the aqueous oxidation of the Si-Si bond of Si(SiH3)(OH)2-SiH3 (a cluster model of silicon) by HO2⁻, 6 further explicit waters, etchant at 1 mol/L, multistep oxidation
functional: ωB97M-V/C-PCM//B3LYP-D4
remark: this method missed its lab check
Gibbs free energy barrier at 25 °C (largest rise from the reactants or any preceding minimum): 37.6 kJ/mol
log10 of the Eyring rate constant per bond (s⁻¹) at 25 °C and 1 M etchant: 6.2

the aqueous cleavage of the Si-Ge bond of Si(OH)2-Ge on an edge of a ten-atom cage cut from silicon and capped with H, as on a (100) face, with Si elsewhere (a cluster model of SiGe) by HF, 3 further explicit waters, etchant at 1 mol/L, an alternative to the lowest path found, associative path
functional: r2SCAN-D4/SMD//B3LYP-D4
remark: this method missed its lab check; ωB97M-V's barriers for Ge and SiGe are far above those from measured etch rates
Gibbs free energy barrier at 25 °C (largest rise from the reactants or any preceding minimum): 56.8 kJ/mol

wet chemical oxidation of the In-P bond in InP (cluster model In(OH)$_{2}$(H$_{2}$O)-PH$_{2}$) by aqueous H$_{2}$O$_{2}$, no additional explicit water molecules, 1 M etchant, stepwise oxidation
functional: LC-ωPBE-D3(BJ)/SMD//B3LYP-D4
remark: this method missed its lab check; B3LYP-D4 and ωB97M-V disagree, so the saddle may be misplaced; the metal has fewer neighbors than in many solids, so may react far more easily than its film; the metal may hold too few waters; ωB97M-V's barriers on metals are below measured ones
Gibbs free energy barrier at 25 °C (largest rise from the reactants or any preceding minimum): 144.1 kJ/mol
log10 of the Eyring rate constant per bond (s⁻¹) at 25 °C and 1 M etchant: -12.4

wet-etch step in which the Ge-O bond of the SiGe oxide model Ge(OH)$_{3}$-OSiH$_{3}$ is acid-hydrolyzed with aqueous H$_{3}$O⁺, 6 additional explicit H₂O, etchant at 1 mol L⁻¹, alternative pathway (associative) rather than the lowest found
functional: r2SCAN-D4/SMD//B3LYP-D4
remark: this method missed its lab check; probably too high, as the hydronium must stay beside the bond
Gibbs free energy barrier at 25 °C (largest rise from the reactants or any preceding minimum): 40.5 kJ/mol

Si–Si oxidation by ClO⁻(aq) in silicon modeled as the SiH(SiH$_{3}$)(OH)-SiH$_{3}$ cluster, 3 additional explicit water molecules, 1 M etchant, single-step oxidation
functional: ωB97M-V/SMD//B3LYP-D4
remark: this method missed its lab check; only the oxidant's O transfer was searched, and its Cl transfer may be much faster
Gibbs free energy barrier at 25 °C (largest rise from the reactants or any preceding minimum): 37.2 kJ/mol
log10 of the Eyring rate constant per bond (s⁻¹) at 25 °C and 1 M etchant: 6.3
log10 k$_{Eyring}$ (second order, per bond, k in L mol⁻¹ s⁻¹, dilute limit, 25 °C): 6.3

aqueous-phase hydrolysis of the In-N linkage by water in the In(OH)$_{2}$(H$_{2}$O)-NHIn(OH)$_{2}$(H$_{2}$O) cluster representing InN, neat H₂O, hydrolytic route, 3 added explicit H₂O
functional: LC-ωPBE-D3(BJ)/SMD//B3LYP-D4
remark: this method missed its lab check; the metal has fewer neighbors than in many solids, so may react far more easily than its film; the metal may hold too few waters; ωB97M-V's barriers on metals are below measured ones; forms with a further bridge, which can be much lower, were left out
Gibbs free energy barrier at 25 °C (largest rise from the reactants or any preceding minimum): 56.9 kJ/mol
log10 k (Eyring, per bond, k in s⁻¹, 25 °C, pure water): 2.8

wet-etch step in which OH⁻, with N(CH$_{3}$)$_{4}$⁺ present, breaks the Si-Si bond of SiF-Si at a corner of a ten-atom silicon cluster terminated by H (cluster model of the (111) Si face), in aqueous solution, 1 M pre-complexed etchant, +3 explicit H2O, associative route
functional: r2SCAN-D4/SMD//B3LYP-D4
remark: this method missed its lab check
Gibbs free energy barrier at 25 °C (largest rise from the reactants or any preceding minimum): 42.5 kJ/mol
log10 of the Eyring rate constant per bond (s⁻¹) at 25 °C and 1 M preassociated etchant: 5.3

wet-etch cleavage of the Si-C bond of SiF$_{3}$-CF$_{3}$ by F⁻ in water (cluster stand-in for an as-deposited or plasma-exposed low-k film), 3 additional explicit water molecules, 1 M etchant, associative mechanism
functional: PBE0-D3(BJ)/SMD//B3LYP-D4
remark: this method missed its lab check
Gibbs free energy barrier at 25 °C (largest rise from the reactants or any preceding minimum): 114.3 kJ/mol
log10 of the Eyring rate constant per bond (s⁻¹) at 25 °C and 1 M etchant: -7.2

aqueous oxidation of the Si-Si bond of SiH2(NH2)-SiH3 (a cluster model of silicon-rich nitride) by HO2⁻, explicit solvation by 3 extra waters, 1 molar etchant, oxidation in more than one elementary step
functional: PBE0-D3(BJ)/SMD//B3LYP-D4
remark: this method missed its lab check; probably overstates the barrier, as another protonated group would leave first
Gibbs energy of activation at 25 °C taken as the largest increase from the reactants or any preceding minimum on or off the reaction path: 40.9 kJ/mol
log10 of the Eyring rate constant per bond (s⁻¹) at 25 °C and 1 M etchant: 5.6

the aqueous oxidation of the Si-Ge bond of SiH2(OH)-GeH3 (a cluster model of SiGe) by H2O2 with NH3, 3 further explicit waters, etchant at 1 mol/L, its parts already together, multistep oxidation
functional: ωB97M-V/C-PCM//B3LYP-D4
remark: this method missed its lab check; ωB97M-V's barriers for Ge and SiGe are far above those from measured etch rates
Gibbs free energy barrier at 25 °C (largest rise from the reactants or any preceding minimum): 45.0 kJ/mol
log10 of the Eyring rate constant per bond (s⁻¹) at 25 °C and 1 M preassociated etchant: 4.9

HF$_{2}$⁻-mediated Ga–O bond scission in the Ga$_{2}$O$_{3}$ model cluster GaCl$_{2}$(H$_{2}$O)-OGa(OH)$_{2}$(H$_{2}$O) in water, extra explicit waters: 3, etchant: 1 M, path: new group binds to the metal first
functional: r2SCAN-D4/SMD//B3LYP-D4
remark: this method missed its lab check; another path, with a much lower barrier, may be taken instead; the metal has fewer neighbors than in many solids, so may react far more easily than its film; the metal may hold too few waters; ωB97M-V's barriers on metals are below measured ones; forms with a further bridge, which can be much lower, were left out
Gibbs free energy barrier at 25 °C (largest rise from the reactants or any preceding minimum): 27.3 kJ/mol
log10 of the Eyring rate constant per bond (s⁻¹) at 25 °C and 1 M etchant: 8.0

HF-induced Si–H bond breaking in the SiGe model cluster SiH(GeH$_{3}$)(OH)–H in water, 3 additional explicit water molecules, 1 M etchant, associative mechanism
functional: ωB97M-V/SMD//B3LYP-D4
remark: this method missed its lab check
Gibbs free energy barrier at 25 °C (largest rise from the reactants or any preceding minimum): 68.1 kJ/mol
log10 of the Eyring rate constant per bond (s⁻¹) at 25 °C and 1 M etchant: 0.9
log10 k$_{Eyring}$ (second order, per bond, k in L mol⁻¹ s⁻¹, dilute limit, 25 °C): 0.9

the aqueous oxidation of the Si-H bond of Si(SiH3)F2-H (a cluster model of silicon) by H2O2 with NH3, 3 further explicit waters, etchant at 1 mol/L, its parts already together, multistep oxidation
functional: PBE0-D3(BJ)/SMD//B3LYP-D4
remark: this method missed its lab check
Gibbs energy of activation at 25 °C taken as the largest increase from the reactants or any preceding minimum on or off the reaction path: 52.6 kJ/mol
log10 of the Eyring rate constant per bond (s⁻¹) at 25 °C and 1 M preassociated etchant: 3.6

the aqueous cleavage of the Al-As bond of Al(OH)2(H2O)-AsH2 (a cluster model of AlAs) by H3PO4, 3 further explicit waters, etchant at 1 mol/L, a path on which the metal first binds the new group
functional: r2SCAN-D4/SMD//B3LYP-D4
remark: this method missed its lab check; the metal has fewer neighbors than in many solids, so may react far more easily than its film; the metal may hold too few waters; ωB97M-V's barriers on metals are below measured ones
Gibbs free energy barrier at 25 °C (largest rise from the reactants or any preceding minimum): 38.7 kJ/mol
log10 of the Eyring rate constant per bond (s⁻¹) at 25 °C and 1 M etchant: 6.0

aqueous oxidation of the SiH$_{2}$-Si back bond at an edge site of an H-capped Si10 cluster modelling silicon (100), by peracetic acid with HF, 3 additional explicit waters, 1 M preassociated etchant, alternative (not the lowest) path, one-step oxidation
functional: ωB97M-V/SMD//B3LYP-D4
remark: this method missed its lab check
Gibbs free energy barrier at 25 °C (largest rise from the reactants or any preceding minimum): 121.1 kJ/mol

Si-N bond cleavage in Si(NHSiH$_{3}$)$_{2}$(OH)-NHSiH$_{3}$ (silicon nitride cluster model) by H$_{2}$O$_{2}$ in water, O-O bond of H$_{2}$O$_{2}$ retained, 3 additional explicit water molecules, 1 M etchant, associative mechanism
functional: LC-ωPBE-D3(BJ)/SMD//B3LYP-D4
remark: this method missed its lab check; ωB97M-V's Si-N barriers are far below those from measured etch rates
Gibbs free energy barrier at 25 °C (largest rise from the reactants or any preceding minimum): 96.6 kJ/mol
log10 of the Eyring rate constant per bond (s⁻¹) at 25 °C and 1 M etchant: -4.1

the aqueous cleavage of the Si-Si bond of Si(OH)-Si at a corner of a ten-atom cage cut from silicon and capped with H, as on a (111) face (a cluster model of silicon) by NH2O⁻, 3 further explicit waters, etchant at 1 mol/L, associative path
functional: ωB97M-V/SMD//B3LYP-D4
remark: this method missed its lab check
Gibbs free energy barrier at 25 °C (largest rise from the reactants or any preceding minimum): 38.7 kJ/mol
log10 of the Eyring rate constant per bond (s⁻¹) at 25 °C and 1 M etchant: 6.0

OH⁻-mediated Si–O bond scission in the SiO$_{2}$ model cluster SiF$_{3}$-OSi(OH)$_{3}$ in water, 4 additional explicit water molecules, 1 M etchant, associative mechanism
functional: PBE0-D3(BJ)/SMD//B3LYP-D4
remark: this method missed its lab check
Gibbs free energy barrier at 25 °C (largest rise from the reactants or any preceding minimum): 65.6 kJ/mol
log10 of the Eyring rate constant per bond (s⁻¹) at 25 °C and 1 M etchant: 1.3

aqueous cleavage of the Si-N bond of Si(SiH3)3-NHSiH3 (a cluster model of silicon-rich nitride) by HF with H3O⁺, 1 M pre-complexed etchant, +3 explicit H2O, associative route
functional: ωB97M-V/C-PCM//B3LYP-D4
remark: this method missed its lab check; ωB97M-V's Si-N barriers are far below those from measured etch rates
Gibbs free energy barrier at 25 °C (largest rise from the reactants or any preceding minimum): 11.1 kJ/mol
log10 of the Eyring rate constant per bond (s⁻¹) at 25 °C and 1 M preassociated etchant: 10.8

the aqueous oxidation of the Si-P bond of SiH2(OH)-PH2 (a cluster model of phosphorus-doped silicon) by H2O2 with HF, 3 further explicit waters, etchant at 1 mol/L, its parts already together, a second alternative to the lowest path found, multistep oxidation
functional: PBE0-D3(BJ)/SMD//B3LYP-D4
remark: this method missed its lab check
Gibbs free energy barrier at 25 °C (largest rise from the reactants or any preceding minimum): 85.3 kJ/mol

acid-promoted Si-C bond cleavage of SiF$_{3}$-CH$_{2}$Cl by H$_{3}$O⁺ in aqueous solution, a cluster model for as-deposited and plasma-treated low-k dielectrics, 3 additional explicit water molecules, 1 M etchant, associative mechanism
functional: ωB97M-V/C-PCM//B3LYP-D4
remark: this method missed its lab check; probably too high, as the hydronium must stay beside the bond
Gibbs free energy barrier at 25 °C (largest rise from the reactants or any preceding minimum): 194.4 kJ/mol
log10 of the Eyring rate constant per bond (s⁻¹) at 25 °C and 1 M etchant: -21.3

aqueous cleavage of the Si-C bond of Si(OH)$_{3}$-CF$_{3}$ (a cluster model of a low-k film, as made or after a plasma) by HF$_{2}$⁻, 3 additional explicit water molecules, 1 M etchant, associative mechanism
functional: r2SCAN-D4/SMD//B3LYP-D4
remark: this method missed its lab check
Gibbs free energy barrier at 25 °C (largest rise from the reactants or any preceding minimum): 67.1 kJ/mol
log10 of the Eyring rate constant per bond (s⁻¹) at 25 °C and 1 M etchant: 1.0

the aqueous cleavage of the Si-O bond of Si(OH)3-OB(OH)2 (a cluster model of borosilicate glass) by OH⁻ with N(CH3)4⁺, 3 further explicit waters, etchant at 1 mol/L, its parts already together, associative path
functional: ωB97M-V/SMD//B3LYP-D4
remark: this method missed its lab check
Gibbs free energy barrier at 25 °C (largest rise from the reactants or any preceding minimum): 55.6 kJ/mol
log10 of the Eyring rate constant per bond (s⁻¹) at 25 °C and 1 M preassociated etchant: 3.1

HF-induced Si-Br cleavage in Si(SiH$_{3}$)$_{3}$-Br (halogen-etched Si cluster model, aqueous), 3 additional explicit water molecules, 1 M etchant, associative mechanism
functional: r2SCAN-D4/SMD//B3LYP-D4
remark: this method missed its lab check
Gibbs free energy barrier at 25 °C (largest rise from the reactants or any preceding minimum): 32.0 kJ/mol
log10 of the Eyring rate constant per bond (s⁻¹) at 25 °C and 1 M etchant: 7.2

reaction Si(OH)$_{3}$-SiH(SiH$_{3}$)$_{2}$ + HF$_{2}$⁻ (Si-Si cleavage, aqueous, Si cluster model), 3 additional explicit water molecules, 1 M etchant, associative mechanism
functional: ωB97M-V/C-PCM//B3LYP-D4
remark: this method missed its lab check
Gibbs free energy barrier at 25 °C (largest rise from the reactants or any preceding minimum): 48.7 kJ/mol
log10 of the Eyring rate constant per bond (s⁻¹) at 25 °C and 1 M etchant: 4.3

Si-H scission by HF (aq., SiH(SiH$_{3}$)$_{2}$-H cluster for Si), 2 additional explicit water molecules, 1 M etchant, direct pathway without an adduct, not the lowest path found
functional: DLPNO-CCSD(T)/CBS//B3LYP-D4 plus ωB97M-V/SMD solvation
remark: this method missed its lab check
Gibbs free energy barrier at 25 °C (largest rise from the reactants or any preceding minimum): 142.2 kJ/mol

the aqueous cleavage of the Si-O bond of Si(OSiH3)2(OH)-OH (a cluster model of SiO2) by HO2⁻ (keeping its O-O bond), 3 further explicit waters, etchant at 1 mol/L, associative path
functional: ωB97M-V/SMD//B3LYP-D4
remark: this method missed its lab check
Gibbs free energy barrier at 25 °C (largest rise from the reactants or any preceding minimum): 66.7 kJ/mol
log10 of the Eyring rate constant per bond (s⁻¹) at 25 °C and 1 M etchant: 1.1
log10 k$_{Eyring}$ (second order, per bond, k in L mol⁻¹ s⁻¹, dilute limit, 25 °C): 4.2

Si nitride Si-N scission by H$_{3}$PO$_{4}$ (Si(NH$_{2}$)$_{2}$(OH)-NHSiH$_{3}$ cluster, aqueous phase), 3 additional explicit water molecules, 1 M etchant, associative mechanism
functional: ωB97M-V/C-PCM//B3LYP-D4
remark: this method missed its lab check; probably overstates the barrier, as another protonated group would leave first; ωB97M-V's Si-N barriers are far below those from measured etch rates
Gibbs free energy barrier at 25 °C (largest rise from the reactants or any preceding minimum): 65.2 kJ/mol
log10 of the Eyring rate constant per bond (s⁻¹) at 25 °C and 1 M etchant: 1.4

SiH$_{2}$(SiH$_{3}$)-H + H$_{2}$O$_{2}$ + HF reaction in water oxidizing the Si-H bond (silicon cluster model), nonconcerted oxidation, 3 additional explicit H₂O, 1 M preformed etchant complex
functional: ωB97M-V/SMD//B3LYP-D4
remark: this method missed its lab check
Gibbs free energy barrier at 25 °C (largest rise from the reactants or any preceding minimum): 140.6 kJ/mol
log10 of the Eyring rate constant per bond (s⁻¹) at 25 °C and 1 M preassociated etchant: -11.8

aqueous reaction in which H$_{2}$O$_{2}$ combined with NH$_{3}$ oxidizes the silicon–silicon bond of SiHF$_{2}$-SiH$_{3}$ (a molecular model of silicon), 3 additional explicit waters, 1 M preassociated etchant, alternative (not the lowest) path, multistep oxidation
functional: PBE0-D3(BJ)/SMD//B3LYP-D4
remark: this method missed its lab check
Gibbs free energy barrier at 25 °C (largest rise from the reactants or any preceding minimum): 31.2 kJ/mol

aqueous silicon–hydrogen bond oxidation in the Si(SiH$_{3}$)$_{3}$–H cluster model of Si with HO$_{2}$⁻ as the oxidant, explicit solvation by 2 extra waters, 1 molar etchant, oxidation in more than one elementary step
functional: PBE0-D3(BJ)/SMD//B3LYP-D4
remark: this method missed its lab check
Gibbs free energy barrier at 25 °C (largest rise from the reactants or any preceding minimum): 81.4 kJ/mol
log10 of the Eyring rate constant per bond (s⁻¹) at 25 °C and 1 M etchant: -1.5

the aqueous cleavage of the Ga-P bond of Ga(OH)2(H2O)-PH2 (a cluster model of GaP) by H3PO4, 1 further explicit water, etchant at 1 mol/L, a path on which the metal first binds the new group
functional: PBE0-D3(BJ)/SMD//B3LYP-D4
remark: this method missed its lab check; the metal has fewer neighbors than in many solids, so may react far more easily than its film; the metal may hold too few waters; ωB97M-V's barriers on metals are below measured ones
Gibbs free energy barrier at 25 °C (largest rise from the reactants or any preceding minimum): 50.7 kJ/mol
log10 of the Eyring rate constant per bond (s⁻¹) at 25 °C and 1 M etchant: 3.9